We ran transition-state theory on HSE06-D3(BJ)//r²SCAN+rVV10 on the reaction O-H* + SiH2Cl2 → O-SiH2Cl* + HCl (first ligand exchange) on hydroxylated β-Ga2O3(010), with 5.8 terminal OH and 5.8 bridging OH per nm² (1.37 nm² cell) (remark: r2SCAN+rVV10 missed its lab check on barriers; a higher saddle may lie on the way; a lower path may exist; other bonds change too) and found that its log10 reaction rate (s⁻¹ per free site, from the gas, 1 Torr, 100 °C) is 2.9, its log10 reaction rate (s⁻¹ per free site, from the gas, 1 Torr, 200 °C) is 2.5, its log10 reaction rate (s⁻¹ per free site, from the gas, 1 Torr, 300 °C) is 2.2 and its log10 reaction rate (s⁻¹ per free site, from the gas, 1 Torr, 400 °C) is 2.0.

We ran r2SCAN on a single O vacancy in the near-interface region of an amorphous Al2O3/(-201)-oriented β-Ga2O3 structure (within a-Al2O3, 3.4 Å beyond interface 1, first shell of 3 Al) (remark: one site in one model; shallow levels aren't counted; a lower structure may be missing) and found that its stable charge across the gap of β-Ga2O3 is 2 e.

We ran r2SCAN on a Zn atom (bonded to 4 O; 2.99 Å from the defect) at an O vacancy holding two H (charge 0; as two H on metals; the missing O was bonded to 4 Zn; nearest metals Zn at 1.8 Å, Zn at 2.1 Å, Zn at 2.4 Å, Zn at 2.8 Å and Ga at 3.4 Å) in amorphous phase of In-Ga-Zn-O with 1:3:6 cation stoichiometry (remark: not checked against measurements; a learned potential made the glass; with the core hole its sign may differ) and found that its initial-state contribution to the Zn 1s binding energy shift from the average over Zn atoms in the defect-free film is -0.15 eV and its Zn 1s binding energy shift in the initial-state approximation, relative to the same atom without the defect is 0.27 eV.

We ran G0W0@ωB97X-D3(BJ)//ωB97X-D3(BJ) on gaseous Si(SiMe3)F2 (name: difluoro(trimethylsilyl)silicon) (remark: not checked against measurements) and found that its binding energy of occupied level 13, counted from the highest, with levels of like energy grouped is 15.4 eV, its binding energy of occupied level 14, counted from the highest, with levels of like energy grouped is 15.8 eV, its binding energy of occupied level 15, counted from the highest, with levels of like energy grouped is 15.8 eV, its binding energy of occupied level 16, counted from the highest, with levels of like energy grouped is 16.2 eV, its binding energy of occupied level 17, counted from the highest, with levels of like energy grouped is 16.5 eV and its binding energy of occupied level 18, counted from the highest, with levels of like energy grouped is 16.7 eV.